[RPBE on rescaled r2SCAN geometries] TiAl3 (No. 139), B bound to the Ti vacancy, B surrounded by 5 Al and 3 Ti, with matrix Al pushed off the lattice sites (remark: not checked against measurements; a site further from the vacancy may bind it more): binding energy Eb between the vacancy and the B interstitial (zero-point vibrations omitted, positive if binding is favourable) = 0.07 eV, zero-point-corrected vacancy binding energy E_bind of interstitial B (ZPE from r2SCAN, positive when binding is favorable) = 0.14 eV
[r²SCAN] RuAl (No. 221), B bound to the Al vacancy, B with 8 Ru and 6 Al neighbors (remark: not checked against measurements; the lone vacancy reconstructs, with one Ru atom moved from its own site to a site of Al): binding energy Eb between the vacancy and the B interstitial (zero-point vibrations omitted, positive if binding is favourable) = 2.51 eV, vacancy trapping energy of interstitial boron with zero-point correction (positive when trapping is favorable) = 2.61 eV
[r2SCAN+rVV10 on rescaled r2SCAN geometries] TiC (No. 225), B bound to the Ti vacancy, B coordinated to 4 C, host C in off-lattice positions (remark: not checked against measurements; the lone vacancy reconstructs, with host C displaced off the lattice sites): binding energy Eb between the vacancy and the B interstitial (zero-point vibrations omitted, positive if binding is favourable) = 3.18 eV, zero-point-corrected vacancy binding energy E_bind of interstitial B (ZPE from r2SCAN, positive when binding is favorable) = 3.19 eV
[RPBE on rescaled r2SCAN geometries] CuAl2 (No. 140), B bound to the Al vacancy, B with 4 Al and 4 Cu neighbors (remark: not checked against measurements): binding energy Eb between the vacancy and the B interstitial (zero-point vibrations omitted, positive if binding is favourable) = 0.34 eV, zero-point-corrected vacancy binding energy E_bind of interstitial B (ZPE from r2SCAN, positive when binding is favorable) = 0.36 eV
[RPBE on rescaled r2SCAN geometries] Ti2AlC (P63/mmc), B trapped at a vacancy of Ti, B next to 3 C (remark: not checked against measurements; the lone vacancy reconstructs, with one Al atom moved from its own site to a site of Ti): binding energy Eb between the vacancy and the B interstitial (zero-point vibrations omitted, positive if binding is favourable) = 0.85 eV, zero-point-corrected vacancy binding energy E_bind of interstitial B (ZPE from r2SCAN, positive when binding is favorable) = 0.82 eV
[PBEsol on rescaled r2SCAN geometries] Ir (No. 225), vacancy-trapped boron, boron with 5 Ir in its first coordination shell (remark: not checked against measurements): binding energy Eb between the vacancy and the B interstitial (zero-point vibrations omitted, positive if binding is favourable) = 1.23 eV, zero-point-corrected vacancy binding energy E_bind of interstitial B (ZPE from r2SCAN, positive when binding is favorable) = 1.26 eV